Formula  Symmetry  System  Method  Result
HfZrPd2Cu2Al2  P-4m2  Ga substituting for Al (site 1 of 2), 1 in 8  PET-MAD-S 1.6 (machine-learned potential)  energy of substitution 0.32 eV
CaSr2P4  Fdd2, orthorhombic  (0 1 0) surface, film thickness 4.3 Å  MACE-MPA-0 (machine-learned potential)  surface energy σ 0.62 J m⁻²
Zn3CdS2Se2  R3m, rhombohedral  point defect Bi_Zn (next to 4 S), 1 of 12 replaced  HSE12  calculated largest energy gap near the Fermi level 0.962 eV; calculated gap between the highest occupied and lowest unoccupied levels 0.901 eV; net spin magnetic moment per cell 1 μB; highest spin moment of any atom 0.321 μB
AuPd2Ca4  R-3m, rhombohedral  (10-11) surface, film thickness 12.7 Å  r2SCAN  density of states within about 0.2 eV of the Fermi energy 0.488 states/eV per atom
ZrFe6P4  P-6m2  neutral P vacancy (9-fold site), 33-atom cell  PBEsol+DMFT  maximum long-time d-shell magnetic moment in the paramagnetic phase 1.244 μB; largest unscreened (instantaneous) d-shell local moment 2.019 μB
LaTi2Ga4  -  (100) film, about 14 Å thick (on the ordered crystal's own axes)  HISS  calculated band gap 0.00 eV
In4ScN5  Cm, monoclinic  -  r2SCAN+D3(BJ)-ATM  electron band mass 0.15 m_e
MoO2  -  thin (111)-oriented layer, thickness ≈ 8 Å, S substituted for the outermost O  PBEsol  mean nearest-neighbour distance 2.161 Å; distance between the outermost atomic planes 8.426 Å; first-neighbor distance from a substitutional site to the film's host atoms 2.480 Å